Formula; Space group; System; Functional; Remark; Substitution energy [eV]
paraguanajuatite (Bi2Se3); -; Re dopant on a Bi site (ReBi), on 1 of 14 sublattice sites; HSE06; doubtful: it includes the strain energy of another functional's geometry; 1.98
Cu4Pd3; R-3, no. 148; Ag dopant on a Cu site (AgCu) (next to 8 Cu), on 1 of 16 sublattice sites; PET-OMAD-S (machine-learned potential); -; 0.13
AlN; Fm-3m; Ag substituting for Al, 1 in 27; WC; doubtful: it includes the strain energy of another functional's geometry; 7.95
Sn5Ge8C; Cm, no. 8; In dopant on a Sn site (InSn) (site 5 of 5), on 1 of 15 sublattice sites; PET-OMAD-S (machine-learned potential); -; 0.36